tetragonal NiFe2B2 (P4/mbm) / r2SCAN meta-GGA / interband ε2 at 3 eV: 16 / interband ε2 at 5 eV: 7.7
hexagonal AlNbTiC (P63mc) / r2SCAN meta-GGA / interband ε2 at 0.5 eV: 26 / interband ε2 at 0.75 eV: 31 / interband ε2 at 1 eV: 31 / interband ε2 at 1.25 eV: 26 / interband ε2 at 1.5 eV: 22 / interband ε2 at 2 eV: 16
tetragonal AlZnCu2Se4 (I-42m) / r2SCAN meta-GGA / interband ε2 at 3 eV: 0.49 / interband ε2 at 5 eV: 11
CuTiS3 (Pnma) / r2SCAN meta-GGA / interband ε2 at 0.5 eV: 30 / interband ε2 at 0.75 eV: 9.4 / interband ε2 at 1 eV: 4.3 / interband ε2 at 1.25 eV: 2.8 / interband ε2 at 1.5 eV: 4.4 / interband ε2 at 2 eV: 8.4
Ti3InCN (P-3m1) / r2SCAN meta-GGA / interband ε2 at 3 eV: 12 / interband ε2 at 5 eV: 9.1
orthorhombic PtTi4C2 (Cmcm) / r2SCAN meta-GGA / interband ε2 at 3 eV: 16 / interband ε2 at 5 eV: 9.9
orthorhombic Cu10ZrLa (Pmmm) / r2SCAN meta-GGA / interband ε2 at 3 eV: 11 / interband ε2 at 5 eV: 6.8
tetragonal AlCuLaSi2 (I-4m2) / r2SCAN meta-GGA / interband ε2 at 3 eV: 16 / interband ε2 at 5 eV: 9.1
trigonal TiHfSbP (P-3m1) / r2SCAN meta-GGA / interband ε2 at 0.5 eV: 58 / interband ε2 at 0.75 eV: 43 / interband ε2 at 1 eV: 35 / interband ε2 at 1.25 eV: 28 / interband ε2 at 1.5 eV: 21 / interband ε2 at 2 eV: 17
tetragonal Rh4MgY2As3 (P-4m2) / r2SCAN meta-GGA / interband ε2 at 3 eV: 13 / interband ε2 at 5 eV: 7.1
tetragonal GaCaSi (I41md) / r2SCAN meta-GGA / interband ε2 at 0.5 eV: 16 / interband ε2 at 0.75 eV: 13 / interband ε2 at 1 eV: 12 / interband ε2 at 1.25 eV: 13 / interband ε2 at 1.5 eV: 12 / interband ε2 at 2 eV: 11
η-Sn4Au (Ccce) / r2SCAN meta-GGA / interband ε2 at 0.5 eV: 99 / interband ε2 at 0.75 eV: 78 / interband ε2 at 1 eV: 78 / interband ε2 at 1.25 eV: 59 / interband ε2 at 1.5 eV: 52 / interband ε2 at 2 eV: 37
orthorhombic GaWHf (Pmmn) / r2SCAN meta-GGA / interband ε2 at 3 eV: 17 / interband ε2 at 5 eV: 8.5
monoclinic Ga2AgZr2 (C2/m) / r2SCAN meta-GGA / interband ε2 at 3 eV: 12 / interband ε2 at 5 eV: 10
orthorhombic Cu2GeSiTe4 (Fmm2) / r2SCAN+rVV10 / interband ε2 at 0.5 eV: 0.33 / interband ε2 at 0.75 eV: 3.1 / interband ε2 at 1 eV: 12 / interband ε2 at 1.25 eV: 20 / interband ε2 at 1.5 eV: 9.7 / interband ε2 at 2 eV: 7.0
orthorhombic Zn2Cu3 (Fdd2) / r2SCAN meta-GGA / interband ε2 at 0.5 eV: 27 / interband ε2 at 0.75 eV: 30 / interband ε2 at 1 eV: 30 / interband ε2 at 1.25 eV: 31 / interband ε2 at 1.5 eV: 30 / interband ε2 at 2 eV: 14
cubic RhMoVTi (F-43m) / r2SCAN meta-GGA / interband ε2 at 0.5 eV: 53 / interband ε2 at 0.75 eV: 64 / interband ε2 at 1 eV: 59 / interband ε2 at 1.25 eV: 53 / interband ε2 at 1.5 eV: 51 / interband ε2 at 2 eV: 45
tetragonal AlAuSc2 (P4/mmm) / r2SCAN meta-GGA / interband ε2 at 3 eV: 9.3 / interband ε2 at 5 eV: 8.2
NiIr3Sb8 (P2/m) / r2SCAN meta-GGA / interband ε2 at 3 eV: 25 / interband ε2 at 5 eV: 11
TaNbMo2 (P4/mmm) / r2SCAN meta-GGA / interband ε2 at 0.5 eV: 48 / interband ε2 at 0.75 eV: 32 / interband ε2 at 1 eV: 27 / interband ε2 at 1.25 eV: 28 / interband ε2 at 1.5 eV: 23 / interband ε2 at 2 eV: 17
PbS (Pm-3m) / r2SCAN meta-GGA / interband ε2 at 3 eV: 22 / interband ε2 at 5 eV: 8.5
orthorhombic IrRu3Ti4 (Pmmm) / r2SCAN meta-GGA / interband ε2 at 3 eV: 28 / interband ε2 at 5 eV: 15
Ti2MnIr2ZnAl2 (P-4m2) / r2SCAN meta-GGA / interband ε2 at 0.5 eV: 23 / interband ε2 at 0.75 eV: 12 / interband ε2 at 1 eV: 6.4 / interband ε2 at 1.25 eV: 14 / interband ε2 at 1.5 eV: 17 / interband ε2 at 2 eV: 22
orthorhombic Ga2In8Mg (Cmmm) / r2SCAN meta-GGA / interband ε2 at 0.5 eV: 212 / interband ε2 at 0.75 eV: 134 / interband ε2 at 1 eV: 78 / interband ε2 at 1.25 eV: 52 / interband ε2 at 1.5 eV: 33 / interband ε2 at 2 eV: 16
cubic AlAg2Mg3 (Fd-3m) / r2SCAN meta-GGA / interband ε2 at 0.5 eV: 93 / interband ε2 at 0.75 eV: 94 / interband ε2 at 1 eV: 79 / interband ε2 at 1.25 eV: 64 / interband ε2 at 1.5 eV: 53 / interband ε2 at 2 eV: 23
rhombohedral AlPd2Ba2 (R-3m) / r2SCAN+rVV10 / interband ε2 at 3 eV: 7.3 / interband ε2 at 5 eV: 3.1
monoclinic Bi2BaSb (C2/m) / r2SCAN+rVV10 / interband ε2 at 3 eV: 11 / interband ε2 at 5 eV: 6.0
antiperovskite AlLu3C (Pm-3m) / r2SCAN meta-GGA / interband ε2 at 3 eV: 26 / interband ε2 at 5 eV: 6.0
tetragonal AlCuFe2 (I4/mmm) / r2SCAN meta-GGA / interband ε2 at 3 eV: 9.7 / interband ε2 at 5 eV: 8.9
AgIn3Sn2S8 (R3m) / r2SCAN meta-GGA / interband ε2 at 3 eV: 4.5 / interband ε2 at 5 eV: 10
tetragonal SnPdRhLaAs (P4/nmm) / r2SCAN meta-GGA / interband ε2 at 3 eV: 9.4 / interband ε2 at 5 eV: 8.2
monoclinic BiPdMg3 (P21/m) / r2SCAN meta-GGA / interband ε2 at 3 eV: 16 / interband ε2 at 5 eV: 5.3